Simulation summary

HfTaGe (space group #62) was studied in DFT-r2SCAN, where its bulk modulus B equals 172 GPa. the NdCoSi2(100) surface (space group #63) (non-spin-polarized) was studied in DFT-r2SCAN, where its surface energy equals 1.7 J m-2.